DFT results

We ran GGA-PBEsol on a substitutional Zn impurity (Zn_Si) in silicon (Si) (uncharged, 2 unpaired e⁻) (remark: rough, as its electronic state depends on the k-points) and found that its Zn self-force constant along the softest principal axis is 6.4 eV/Å², its intermediate principal value of the onsite force-constant tensor Φ_ii of the zinc atom is 6.4 eV/Å² and its Zn self-force constant along the stiffest principal axis is 9.4 eV/Å².